DFT results

At the r2SCAN meta-GGA level, Mg2MnWN4 (space group P63/mmc) shows a heat of formation of -0.96 eV atom⁻¹.

At the r2SCAN meta-GGA level, WMo₂N₃ (space group P6₃/mcm) shows a heat of formation of -0.40 eV atom⁻¹.

According to r2SCAN meta-GGA, Ga2C (space group C2) has a heat of formation of 0.03 eV atom⁻¹.

At the r2SCAN meta-GGA level, GdV (space group Cmcm) shows a heat of formation of 0.06 eV atom⁻¹.

According to r2SCAN meta-GGA, Na₂NiCoO₄ (space group P2/c) has a heat of formation of -1.49 eV atom⁻¹.

At the r²SCAN+rVV10 level, Mn₃CoSb₅ (space group P6₃mc) shows a heat of formation of -0.11 eV atom⁻¹.

According to r²SCAN+rVV10, Cr2SnBi (space group P-6m2) has a heat of formation of 0.13 eV atom⁻¹.

According to r2SCAN meta-GGA, Zn₃(PO₄)₂ (space group Aea2) has a heat of formation of -2.10 eV atom⁻¹. Measurements on Zn3(PO4)2 (phase not stated) find a formation enthalpy of -2892 kJ/mol (298 K).

According to r²SCAN+U+rVV10, BiTi₂O₅ (space group P2₁/m) has a heat of formation of -2.73 eV atom⁻¹.

According to r2SCAN meta-GGA, FeIr₂B (space group P6₃/mmc) has a heat of formation of -0.20 eV atom⁻¹.

At the r²SCAN+U level, Y₃TiO₆ (space group P1̄) shows a heat of formation of -3.74 eV atom⁻¹.

According to r²SCAN+rVV10, Re₂RuZn₂P₃ (space group P3m1) has a heat of formation of -0.16 eV atom⁻¹.

At the r²SCAN+rVV10 level, ScIn₅S₄ (space group C2/m) shows a heat of formation of -0.88 eV atom⁻¹.

According to r²SCAN+rVV10, AgCu₂PO₄ (space group P1) has a heat of formation of -1.34 eV atom⁻¹.

According to r2SCAN meta-GGA, Ni₃Pd₁₃Te₂ (space group P4/mmm) has a heat of formation of -0.09 eV atom⁻¹.

According to r2SCAN meta-GGA, Ti₄MnInGa₂ (space group Pmmm) has a heat of formation of -0.34 eV atom⁻¹.